With PBEsol on HSE06 geometries, we obtain for a complex of the nitrogen self-interstitial and boron substituting for aluminum (N<sub>i</sub>–B<sub>Al</sub>) in aluminum nitride (AlN) (charge +2, spin 1/2, about Cs symmetry, nucleus: N with 1 B at 1.47 Å and 3 Al at 1.91 to 2.05 Å, 2.38 Å from the atom with the most spin, mean of 2 alike) a ¹⁴N isotropic hyperfine coupling constant of 5.26 MHz, a ¹⁴N anisotropic hyperfine constant b (A∥ = a + 2b) of 1.82 MHz, a ¹⁴N NQCC of -1.38 MHz and a site spin magnetisation (Voronoi-cell integration) of 0.032 electrons.